Calculated properties

When a freestanding sheet of Hf₃Zr₂S₁₀ (+0.5% uniaxial strain along a shortest lattice vector) is calculated with DFT-PBEsol (remark: doubtful), the CBM effective mass is 0.47 m0.
When BiSbAs₂O₁₀ [#2] (+1% biaxial strain in the (100) plane) is calculated with WC, the CBM effective mass is 0.75 m0.
When MgLa₂O₄ [#139] is calculated with DFT-PBE, the CBM effective mass is 0.57 m0.
We ran DFT-PBEsol on Sr₂AlTaO₆ [#123] (remark: doubtful) and found that its CBM effective mass is 0.40 m0.
When InAl2P2As [P3m1] (+1.12% shear strain between [1-100] and [11-20]) is calculated with DFT-PBE (remark: doubtful), the CBM effective mass is 0.36 m0.
When Ag₂TaNbO₆ [#146] is calculated with DFT-PBEsol, the CBM effective mass is 0.61 m0.
We ran DFT (LDA) on YSc₂GaN₄ [#1] and found that its CBM effective mass is 0.27 m0.
When HfTi₃O₈ [#8] (-1% biaxial strain in the (100) plane) is calculated with DFT-PBE (remark: doubtful), the CBM effective mass is 2.26 m0.
When RbAgO [#139] (-0.5% biaxial strain in the (001) plane) is calculated with DFT-PBE, the CBM effective mass is 0.55 m0.
When MgZn₆O₇ [#44] (+3% biaxial strain in the (001) plane, other dimensions held) is calculated with r²SCAN+D4, the CBM effective mass is 0.20 m0.
When In₂GaAl₃N₆ [#8] (-3.6% biaxial strain in the (001) plane) is calculated with PBE+D4, the CBM effective mass is 0.21 m0.
When In₃ScN₄ [#7] (on the lattice of In3AlN4) is calculated with DFT-r2SCAN, the CBM effective mass is 0.21 m0.
We ran optB88-vdW on La₂YAl₃O₉ [#65] and found that its CBM effective mass is 0.53 m0.
When WMoS₂Se₂ [#156] (+1% biaxial strain in the (0001) plane, other dimensions held) is calculated with optB88-vdW (remark: doubtful: the k-points may have missed a band edge, or a crossing of bands), the CBM effective mass is 0.56 m0.
When Cd₃F₂Br₂Cl₂ [#69] (-1% uniaxial strain along [001]) is calculated with DFT-PBE, the CBM effective mass is 0.30 m0.
We ran DFT-PBE on InGa2P3 [Cmc21] (+2% uniaxial strain along [100]) and found that its CBM effective mass is 0.08 m0.